Q: What does vdW-DF-cx give for a (11-20)-oriented surface of NiPdIr2 in No. 166 (d_slab = 5.4 Å)?
A: The near-Fermi-level density of states (DOS, window half-width ≈ 0.2 eV) is 1.814 states/eV per atom.

Task: estimate the mBEEF result for a (110)-oriented surface of GaAgPd2 in No. 123 (d_slab = 6.2 Å) (remark: doubtful).
Answer: near-Fermi-level density of states (DOS, window half-width ≈ 0.2 eV) 0.263 states/eV per atom

Task: estimate the DFT-PBEsol result for Ni2PdPtFe6 in No. 99.
Answer: near-Fermi-level density of states (DOS, window half-width ≈ 0.2 eV) 0.802 states/eV per atom, spin polarisation near the Fermi level -44.32 % and maximum spin magnetic moment on a single atom 2.850 Bohr magnetons

Q: What does DFT (LDA) give for a (001)-oriented film of Pt2Fe3 (thickness ≈ 9 Å, indexed as {100} in the underlying cubic cell, Mn substituted for the outermost Fe)?
A: The near-Fermi-level density of states (DOS, window half-width ≈ 0.2 eV) is 1.123 states/eV per atom, the spin polarisation near the Fermi level is -34.07 % and the maximum spin magnetic moment on a single atom is 3.575 Bohr magnetons.

Q: What does DFT-HSE06 give for a (10-10)-oriented surface of Al3Au2RhHf3 in No. 189 (d_slab = 17.3 Å)?
A: The near-Fermi-level density of states (DOS, window half-width ≈ 0.2 eV) is 0.319 states/eV per atom.

Q: What does DFT (LDA) give for a (110)-oriented surface of AlCuNi in No. 107 (d_slab = 10.3 Å)?
A: The near-Fermi-level density of states (DOS, window half-width ≈ 0.2 eV) is 0.479 states/eV per atom.

Q: What does DFT-r2SCAN give for the (100) surface of Mg6RhAg in I4/mmm (6.8 Å film) (remark: doubtful)?
A: The near-Fermi-level density of states (DOS, window half-width ≈ 0.2 eV) is 0.322 states/eV per atom.

Task: estimate the DFT-PBEsol result for a (101) film of BaPt4Al4 (about 8 Å thick (on the ordered crystal's own axes), with Ga for the outermost Al).
Answer: near-Fermi-level density of states (DOS, window half-width ≈ 0.2 eV) 0.417 states/eV per atom